{"formula": "amorphous In-Ga-Zn oxide (In:Ga:Zn = 3:1:2)", "case": "random atom, defect-free", "xc": "r²SCAN ΔSCF", "remark": "not checked against measurements; a learned potential made the glass", "core-level Ga 2p binding-energy shift (relative to its element's mean in the defect-free film, mean over 14 sites) [eV]": -0.03, "core-level Ga 2p binding-energy shift (relative to its element's mean in the defect-free film, lowest of 14 sites) [eV]": -0.30, "core-level Ga 2p binding-energy shift (relative to its element's mean in the defect-free film, highest of 14 sites) [eV]": 0.29, "scatter (1σ) of the core-level Ga 2p binding-energy shift (over 14 sites) [eV]": 0.17, "core-level Ga 2p binding-energy shift (relative to its element's mean in the defect-free film, mean over the 9 sites where it's bonded to 4 O) [eV]": 0.02, "core-level Ga 2p binding-energy shift (relative to its element's mean in the defect-free film, mean over the 5 sites where it's bonded to 5 O) [eV]": -0.11}
{"formula": "NF3 adsorbed on OH-terminated amorphous SiO2 (4.1 OH nm⁻²)", "case": "associative (non-dissociative) adsorption at 0.69 nm⁻²", "xc": "r²SCAN+rVV10", "remark": "one small patch, and a learned potential made the glass; the surface is metastable, as it has a lower form; at best metastable, as a reacted form is lower in r2SCAN+rVV10", "shortest nonbonded distance from adsorbate N to surface O [Å]": 2.88, "largest change in F-N bond length on adsorption [Å]": 0.004}
{"formula": "amorphous In-Zn-O with In:Zn = 1:3", "case": "O atom (bonded to 4 Zn; 3.63 Å from the defect) at an O vacancy (charge +2; the missing O was bonded to 1 In and 3 Zn; nearest metals Zn at 1.9 Å, In at 2.6 Å, Zn at 2.7 Å, Zn at 2.7 Å and Zn at 3.1 Å)", "xc": "LAK on r²SCAN geometries", "remark": "such values missed their lab check; a learned potential made the glass", "quadrupole coupling C_Q of ¹⁷O [MHz]": -2.23}
{"formula": "Cu(100) with 3.9 I per nm² on its terrace", "case": "etch step *CuI + *I → CuI2(g) (the Cu is an adatom, and takes I from the terrace), 1.01 nm² cell", "xc": "r²SCAN+rVV10", "remark": "the open-shell product is less sure", "zero-point correction to the reaction energy (to the separated products) [eV]": -0.02}
{"formula": "Si (silicon)", "case": "Pt_Si-As_Si complex, charge -1, spin 1, about C3v symmetry, nucleus: Si with 1 Pt at 2.31 Å and 3 Si at 2.33 to 2.36 Å, 2.31 Å from the atom with the most spin, mean of 3 alike", "xc": "DD-PBE0 on HSE06 geometries", "remark": "the ground state is unsure; sensitive to the k-mesh", "net spin on the atom (in its Voronoi cell) [electrons]": 0.191}
{"formula": "zinc-blende GaAs", "sg": "F-43m", "case": "Ba on Ga's site, charge -1, Ba relaxed off the site", "xc": "DFT-PBEsol", "remark": "its small supercell probably lowers the symmetry; from a small supercell, whose images affect the defect strongly; rough, as an atom is too loosely held to be harmonic", "stretching force constant between Ba and As (the 3 nearest As among the neighbors of Ba and of its starting site) [eV/Å²]": 4.7, "stretching force constant between Ba and As (the 4th nearest As among the neighbors of Ba and of its starting site) [eV/Å²]": 4.9}
{"formula": "cubic Y2O3", "sg": "Ia-3", "case": "Pb on Y's site, on the 8a site with 6 O neighbours at a mean 2.28 Å", "xc": "r²SCAN with HSE06 band edges", "remark": "this method missed its lab check", "highest stable charge [e]": 1}
{"formula": "glassy InGaZnO4", "case": "Ga atom (neighbours O at 1.85, 1.85 and 1.85 Å; H at 1.65 Å; nearest metal Zn at 3.03 Å; 1.65 Å from the defect) at an O vacancy holding one H (charge +1; as H on metal; the missing O was bonded to 2 Ga and 1 Zn; nearest metals Ga at 1.8 Å, Zn at 1.8 Å, Ga at 2.9 Å, Zn at 3.8 Å and Ga at 3.9 Å)", "xc": "LAK on r²SCAN geometries", "remark": "such values missed their lab check; a learned potential made the glass", "quadrupole coupling C_Q of ⁷¹Ga [MHz]": 15.8, "field-gradient asymmetry η": 0.67}
{"formula": "dissociation of adsorbed C2H2 into 2 adsorbed CH on Ir(211)", "xc": "harmonic transition-state theory on rev-vdW-DF2", "remark": "this method missed its lab check on barriers", "log10 of the forward rate constant in s⁻¹ (200 °C)": 1.9, "log10 of the forward rate constant in s⁻¹ (300 °C)": 3.9, "log10 of the forward rate constant in s⁻¹ (400 °C)": 5.3, "log10 of the backward rate constant in s⁻¹ (300 °C, per site at unit coverages)": 1.6, "log10 of the reaction probability per collision from the gas (300 °C)": 0.0}
{"formula": "amorphous In-Ga-O with In:Ga = 1:1", "case": "Ga atom (bonded to 4 O; 3.79 Å from the defect) at an O vacancy holding one H (charge +1; as H on metal; the missing O was bonded to 3 In and 1 Ga; nearest metals Ga at 1.8 Å, In at 2.3 Å, In at 2.4 Å, Ga at 3.2 Å and In at 3.3 Å)", "xc": "DFT-r2SCAN", "remark": "such values missed their lab check; a learned potential made the glass", "quadrupole coupling C_Q of ⁷¹Ga [MHz]": 29.5, "field-gradient asymmetry η": 0.26}
{"formula": "short-circuited W(110)/HfO2(001)/W(110) capacitor with a monoclinic (P21/c) film", "case": "8 cation planes thick, clamped to the polar phase's lattice, twofold axis a along the polar phase's long axis, bcc W strained to fit the film, abrupt single-domain model, at the narrower of its two interfaces", "xc": "r²SCAN+rVV10", "remark": "not checked against measurements; the film reconstructed here", "areal density of contacts from the film's O to the electrode's W [per nm²]": 11.5, "shortest length of contacts from the film's O to the electrode's W [Å]": 2.04, "mean length of contacts from the film's O to the electrode's W [Å]": 2.16, "areal density of contacts from the film's Hf to the electrode's W [per nm²]": 30.6, "shortest length of contacts from the film's Hf to the electrode's W [Å]": 2.80, "mean length of contacts from the film's Hf to the electrode's W [Å]": 3.47}
{"formula": "the reaction N2H4* → 2 NH2* on Ru(0001)", "xc": "rev-vdW-DF2", "remark": "not checked against measurements", "reaction energy (each species adsorbed separately) [eV]": -1.65}